Calculated properties

crystal  symmetry  system  measured  functional  remark  result
Ge2Sc2Te5  P-3m1  +1% uniaxial strain along [1-100]  -  rVV10  -  cell volume per atom 30 Å^3/atom
Al₆Se₅S  -  two-dimensional crystal  -  rev-vdW-DF2  -  conduction band minimum below the vacuum level 4.1 eV
YScSi₂O₇  No. 5  +3.6% biaxial strain in the (001) plane  -  rVV10  -  me* 0.80 mₑ
TiWAlC  No. 187  at 8 GPa  -  PBEsol+SOC  -  density of electronic states g(E) within roughly 0.2 eV on either side of the Fermi level 0.536 states/eV per atom
Ca₃Pd₂Ni₂Bi₈  No. 55  -  -  PBE  -  formation energy from the elements -0.4 eV atom⁻¹
ordered HfS₁.₅Se₀.₅  -  two-dimensional crystal  -  r2SCAN  -  me* 0.43 mₑ
chalcopyrite AgGaSe2  I-42d  -  band gap 1.83 eV (chalcopyrite, 300 K)  HSE06@PBE  -  calculated direct gap Eg,dir 1.215 eV
CoAg  No. 166  -  -  r2SCAN  -  net spin moment 0.9 Bohr magnetons per atom
Sn₂LaTaO₆  No. 12  -  -  PBEsol  -  calculated density 7.077 g/cm^3; ⟨dNN⟩ 2.080 Å; a-axis lattice constant 9.854 Å; b-axis lattice constant 5.692 Å; c 6.527 Å; lattice angle β of the conventional cell 123.1 deg
Ta₃AlC₂ MAX phase  -  -  -  AM05  -  density of electronic states g(E) within roughly 0.4 eV on either side of the Fermi level 0.191 states/eV per atom
TiNb₃N₂  No. 44  -  -  PBEsol  -  density of electronic states g(E) within roughly 0.2 eV on either side of the Fermi level 0.762 states/eV per atom
W4S5Se3  P3m1  -3% biaxial strain in the (0001) plane  -  PBE+D3(BJ)  -  cell volume per atom 17 Å^3/atom
LaCoO₂S  No. 25  -  -  PBEsol  -  cell volume per atom 15 Å^3/atom
SrCaRu₂O₆  No. 121  -2% uniaxial strain along [100]  -  r2SCAN  -  c 7.681 Å; calculated density 6.030 g/cm^3; ⟨dNN⟩ 2.058 Å; shortest Sr–X distance (X in the first shell) 2.498 Å; longest Sr–X distance (X = first-shell neighbor) 3.036 Å; average transverse strain 0.656 %
Ti4Fe2O  C2/m  +1.5% biaxial strain in the (001) plane  -  PBE  doubtful  a-axis lattice constant 4.519 Å; b-axis lattice constant 9.536 Å; c 4.393 Å; calculated density 5.610 g/cm^3; ⟨dNN⟩ 2.016 Å; shortest Fe–X distance (X in the first shell) 1.928 Å
Sc3BPb  Pm-3m  -  -  revTPSS  -  calculated electronic band gap 0.0 eV
ScZnAlC₂  No. 115  at 12 GPa  -  MACE-MPA-0 (machine-learned potential)  without LO-TO splitting  ω_max(Γ) 610 1/cm
CuGaSSe  No. 156  +0.5% biaxial strain in the (11-20) plane  -  PBE+D3  -  density of electronic states g(E) within roughly 0.2 eV on either side of the Fermi level 0.265 states/eV per atom; average Fermi velocity 2.373 10⁵ m/s
Ru₈FePt₇Bi₈  No. 225  -  -  PBE  -  largest single-site spin moment (m_max) 0.000 Bohr magnetons
Bi₂Se₃  -  two-dimensional crystal  -  PBE  -  ionization potential (IP) 6.1 eV
Ca₂TiFeO₆  No. 123  -  -  PET-OMat-S (machine-learned potential)  -  B0 160 GPa
CoNiGe2  Pmn21  -2% biaxial strain in the (001) plane  -  PBE  -  cell volume per atom 13 Å^3/atom
TaNbO5  Pmc21  -  -  PBEsol  -  longest Ta–X distance (X = first-shell neighbor) 2.049 Å
MgZnNF  No. 187  -  -  PBEsol  -  shear modulus (VRH average) 45.42 GPa; Young's modulus (Voigt–Reuss–Hill average) 120.9 GPa; elastic stiffness constant C11 183.0 GPa; elastic stiffness constant C12 120.3 GPa; elastic stiffness constant C13 60.48 GPa; elastic stiffness constant C33 226.4 GPa